Ta<sub>2</sub>V<sub>3</sub>C<sub>2</sub>N<sub>3</sub> [P-6m2, #187] | DFT-PBEsol | frequency of the lowest Γ-point optical mode (negative values denote imaginary frequencies): 79.75 cm-1 | phonon resistivity ρ<sub>ph</sub> perpendicular to c at T = 300 K: 29.10 μΩ-cm | phonon contribution to the c-axis resistivity at 300 K: 392.3 μΩ-cm | λ<sub>ep</sub>: 0.471 | mean free path l<sub>e</sub> of conduction electrons at 300 K: 3.517 nm
CsK3H4 [I4/mmm], +2.4% biaxial strain in the (001) plane | DFT (r2SCAN) (remark: without LO-TO splitting) | highest phonon wavenumber at q = 0 (without LO–TO splitting): 716 cm-1
ordered Mg<sub>0.5</sub>Hg<sub>0.5</sub>Se<sub>0.75</sub>Te<sub>0.25</sub> [R3m, #160] | vdW-DF3-opt2 | average volume per atom: 30 Å^3/atom
TiVSn2O8 [Immm] | r2SCAN+D3(BJ)-ATM (remark: doubtful) | hole conductivity effective mass (directional harmonic mean): 3.037 m_0